We ran r2SCAN+U+rVV10 on Al2TiI4Br4 in C2/m and found that its magnetization M is 0.00 Bohr magnetons per atom.